Simulation summary

At the PBEsol level, Hf₂Pd₃Ag (#99) shows a volume of 16.8 Å³/atom. According to HSE06, LiCaIrH6 (F-43m) has a Poisson's ratio (Hill average) of 0.275, a longitudinal speed of sound in a polycrystal of 4.195 km/s, a transverse speed of sound in a polycrystal of 2.337 km/s and an elastic Debye temperature of 365.2 K. According to PET-OMat-S (machine-learned potential), Pt8Cu (I4/mmm) has an elastic constant C44 of 78.93 GPa, a Poisson's ratio (Hill average) of 0.385, a longitudinal speed of sound in a polycrystal of 3.934 km/s, a transverse speed of sound in a polycrystal of 1.702 km/s and an elastic Debye temperature of 230.9 K. According to PBEsol, Hg₄Mg₃Se₂Te₅ (#160) has a volume of 32.1 Å³/atom. At the HSEsol level, TiPt₄Al₃ (#123) shows a volume of 14.5 Å³/atom. At the SevenNet-0 (machine-learned potential) level, LaMn2AlGaB (P4mm) shows a volume of 15.9 Å³/atom. According to PET-OMat-S (machine-learned potential), Ba₂Au (#164) (+4.5% [11-20]/[0001] shear strain) has a lowest optical phonon at the zone centre (negative if imaginary) of 55.58 cm⁻¹. At the PBEsol level, NbRuIrCo (#47) (under an applied pressure of 3 GPa) shows a lowest optical phonon at the zone centre (negative if imaginary) of 149.1 cm⁻¹. According to LDA, ScPd₂AgGa₂ (#164) (remark: doubtful: it includes the strain energy of another functional's geometry) has a formation energy of -0.63 eV/atom. At the r2SCAN level, RbKAlF5 (Pmmm) (remark: doubtful) shows a hole mass (harmonic mean over directions) of 4.824 m_e. According to HSE06+D3(BJ), niobium pentoxide (Nb₂O₅) (#2) (in the V₂O₅ lattice) has a highest zone-centre vibration of the computed cell of 1033 cm⁻¹. According to PET-OMat-S (machine-learned potential), Sc₄Rh₄TeS₃ (#215) has a transverse speed of sound in a polycrystal of 2.372 km/s and an elastic Debye temperature of 301.3 K. According to r2SCAN+rVV10, Sn₄Se₇S (#160) (remark: doubtful) has a hole mass (harmonic mean over directions) of 0.758 m_e. According to r2SCAN, GaAl₅P₆ (#115) has a lowest optical phonon at the zone centre (negative if imaginary) of 89.22 cm⁻¹, a mean lattice thermal conductivity at 300 K of 52.20 W/(m K), a lattice thermal conductivity across the c axis at 300 K of 60.78 W/(m K), a lattice thermal conductivity along the c axis at 300 K of 35.04 W/(m K) and a mean lattice thermal conductivity at 300 K with a single isotope of each element of 52.87 W/(m K). At the r2SCAN level, Mo₂PtRh (#25) shows a calculated band gap of 0.00 eV. At the PBEsol level, Al₅BN₆ (#157) (+1% uniaxial deformation along [0001]) shows a volume of 9.7 Å³/atom. According to PBEsol, PbSnZn₂Te₄ (#12) has a lowest optical phonon at the zone centre (negative if imaginary) of 32.50 cm⁻¹. According to rSCAN, InSH (#187) has a volume of 14.4 Å³/atom. At the r2SCAN level, GaAlS₃ (#9) (+1% uniaxial deformation along [001]) shows an energy relative to the unstrained cell of 0.576 meV/atom and a uniaxial stress, positive in tension of 0.853 GPa. At the PBEsol level, TaV₃C₄ (#221) shows a bulk modulus of 326 GPa. At the vdW-DF-C09 level, RbCl₂F (#123) shows a lowest optical phonon at the zone centre (negative if imaginary) of 54.85 cm⁻¹. According to PBEsol, CdHgZn₂Te₂Se₂ (#3) (remark: doubtful: the gap is so narrow that the bands may be inverted) has a hole mass (harmonic mean over directions) of 0.068 m_e. According to AM05, RhAl (P4mm) has a density of states within about 0.2 eV of the Fermi level of 0.535 states/eV per atom. At the PBEsol level, Zn5Ga2S8 (I-4m2) (remark: without LO-TO splitting) shows a highest zone-center phonon frequency of 366 cm-1. At the GLLB-SC level, CaMg2Sb2 (P-3m1) (+1% biaxial strain in the (0001) plane) shows a calculated smallest direct gap of 2.206 eV. At the PBEsol level, Ge3SnO6 (R-3) shows a mean electron effective mass of 0.85 m_e. At the MS1 level, Pt₅Al (#123) shows a formation energy of -0.42 eV/atom. According to PBEsol, MgCd₄SSe₄ (#160) (remark: without LO-TO splitting) has a highest zone-center phonon frequency of 302 cm-1. According to HSE06+D3, α-nitrogen (#205) (under an applied pressure of 4.5 GPa) has a lattice constant a of 4.916 Å, a density of 1.566 g/cm³, a mean distance to the nearest neighbour of 1.100 Å, a shortest distance from N to its first shell of neighbours of 1.100 Å, a longest distance from N to its first shell of neighbours of 1.100 Å and a change in volume of -30.32 %. In the lab, N (cubic, Pa-3) at ambient pressure shows a = 5.66 Å. In the lab, N2 (cubic, Pa-3) at ambient pressure shows a density of 1.03 g/cm³. According to PBEsol, LaRh2B2N (I4/mmm) has a formation energy of -1.02 eV/atom. According to HSE06+D3(BJ), HfSnPtSe₆ (#146) (+2.4% (0001) biaxial strain) has a calculated band gap of 0.74 eV. At the rVV10 level, copper germanide (Cu₃Ge) (#139) (remark: doubtful: it includes the strain energy of another functional's geometry) shows a formation energy of 0.08 eV/atom.